Calculated properties

Q: What does r2SCAN+rVV10//rev-vdW-DF2 give for AlI3 adsorbed on Al/Sc-terminated Al3Sc(111) precovered with 2.5 Me-amd per nm² (2.03 nm² cell, Me-amd: N,N'-dimethylacetamidinate) (remark: the same calculation in rev-vdW-DF2 missed its lab check on clean surfaces; an adsorbed state may be short-lived; it may split as it lands)?
A: The adsorption energy (negative if bound) is -2.12 eV.

Task: estimate the r2SCAN+rVV10//rev-vdW-DF2 result for chd adsorbed on Mo(110) precovered with 1.7 PhEt per nm² (1.75 nm² cell, PhEt: ethylbenzene, chd: 1,3-cyclohexadiene) (remark: the same calculation in rev-vdW-DF2 missed its lab check on clean surfaces; the search may have missed a lower arrangement of the layer).
Answer: adsorption energy (negative if bound) -2.53 eV